Simulation summary

## Sn$_2$Cu$_2$Ba (No. 12)
DFT (r2SCAN) results
EFG tensor eigenvalue V$_{zz}$ for Ba: -6.71 ×10²¹ V/m²
barium electric field gradient (EFG) asymmetry parameter: 0.43
Ba NQCC (absolute value): 38.3 MHz
highest Ba NQR frequency: 19.7 MHz
EFG tensor eigenvalue V$_{zz}$ for Cu: 3.44 ×10²¹ V/m²
copper electric field gradient (EFG) asymmetry parameter: 0.22